DFT results

Compound & Symmetry & System & Functional & Computed VBM–CBM gap [eV] & lab value \\
\hline
Ni$_3$Se$_4$Te$_2$ & C2/m & - & HSEsol & 0.00 & - \\
alpha-CV$_2$ & - & - & r2SCAN+D3(BJ) & 0.00 & VC0.5 (alloy, orthorhombic, Pbcn): band gap 0 eV (a metal, no gap) \\
Ag$_2$AlPd$_2$ (110) & I4/mmm & 4.1 Å film & r2SCAN+SOC & 0.00 & - \\
Sr3Rh4Zn2 & - & (001) film, about 8 Å thick (on the ordered crystal's own axes) & HSE06 & 0.00 & - \\